Computed values

compound; symmetry; system; functional; remark; result; experiment
YFeF6; C2/m; (100) surface, 7.9 Å film; HSE06; -; largest on-site spin moment 4.349 Bohr magnetons; -
K2NiF4-type Ca2SiO4; I4/mmm; Pd substituting for Si, 1 in 5; r²SCAN; doubtful; calculated max. energy gap near E_F 2.356 eV; -
Sn3Ge7Si2; #156; -; PBEsol; doubtful; DOS within ~0.4 eV of E_F 0.197 states/eV per atom; -
AgCd2GaSe4; #42; -; PBEsol; -; calculated bandgap 0.32 eV; AgCd2GaSe4 (phase not stated): band gap = 1.74 eV (77 K, approximate value)
SnZnSSe; -; indium incorporated on the zinc sublattice (InZn) in a sheet, site fraction 1/9; r2SCAN+D3(BJ)-ATM; doubtful; "net spin magnetic moment per cell 0.500 Bohr magnetons; largest on-site spin moment 0.052 Bohr magnetons"; -
B8 aluminium arsenide; -; hafnium incorporated on the aluminum sublattice (HfAl), site fraction 1/18; r2SCAN+SOC; doubtful: it includes the strain energy of another functional's geometry; energy of substitution -1.48 eV; -
(11-20)-oriented GeSi6C surface; #160; 9.2 Å thin film; BLYP; -; DOS within ~0.2 eV of E_F 0.258 states/eV per atom; -
MnRe3Al2; #38; -; MACE-MPA-0 (machine-learned potential); -; ΔE_f -0.25 eV atom⁻¹; -